First-principles data

clean α-Al₂O₃(0001), O atom (bonded to C, and to Al of the surface) of intact adsorbed HCOOH, coverage 0.73 per nm² by r2SCAN ΔSCF on r2SCAN+rVV10 geometries (remark: at best metastable, as a reacted form is lower; less sure, as electrons probably drifted into a level that the hole pulls down) => BE(O 1s) relative to E_vac of the surface prior to adsorption (single-line experimental calibration) 539.59 eV, O 1s binding energy shift relative to the substrate peak 4.26 eV, relaxation contribution to the O 1s chemical shift with respect to the substrate peak 0.78 eV
amorphous SiO2 with 4.1 OH per nm², surface O atom (bonded to Si, and to Sn of the adsorbate; 0.2 Å below the adsorbate-free surface's top heavy atom; one of 2 alike) beside the adsorbed product of the step O-H* + O-Sn(NMe2)3* → (O)2Sn(NMe2)2* + HNMe2 (earlier: Sn(NMe2)4 binds at O-H and loses NMe2 as HNMe2), coverage 0.69 per nm² by r2SCAN ΔSCF on r2SCAN+rVV10 geometries (remark: its lab check passed, but had no case like this; one small patch, and a learned potential made the glass; the surface is metastable, as it has a lower form; the product may have lower forms) => BE(O 1s) relative to E_vac of the surface prior to adsorption (single-line experimental calibration) 537.44 eV, O 1s binding energy shift relative to the substrate peak -0.77 eV, O 1s initial-state shift vs. the substrate line -0.24 eV, relaxation contribution to the O 1s chemical shift with respect to the substrate peak -0.53 eV
amorphous HfO₂ surface at a coverage of 6.7 OH per nm², O atom (bonded to H and C; donating an H bond to O) of intact adsorbed EtCOOH, coverage 0.84 per nm² by PBEsol ΔSCF on r2SCAN+rVV10 geometries (remark: its lab check passed, but had no case like this; one small patch, and a learned potential made the glass) => BE(O 1s) relative to E_vac of the surface prior to adsorption (single-line experimental calibration) 538.18 eV, O 1s binding energy shift relative to the substrate peak 3.66 eV